Calculated properties

Calculations on monoclinic GaCuIBr₃ (Cm) with PET-OMAD-S (machine-learned potential) (remark: doubtful: it includes the strain energy of another functional's geometry) yield an energy of mixing ΔE_mix (reference states: CuGaBr₄ and CuGaI₄, both in space group C2/m) of 9.240 meV/atom.

With LDA, we obtain for monoclinic GaCuI₃Br (Cm) (remark: doubtful: it includes the strain energy of another functional's geometry) an energy of mixing ΔE_mix (reference states: CuGaBr₄ and CuGaI₄, both in space group C2/m) of 6.268 meV/atom.